Calculated properties

With DFT-r2SCAN, we obtain for Cd$_2$BeO$_3$ (Imm2, no. 44) an average volume per atom of 12.3 Å³ per atom.
With vdW-DF-C09, we obtain for Cd$_4$AuZr (P6/mmm, no. 191) an average volume per atom of 19.7 Å³ per atom.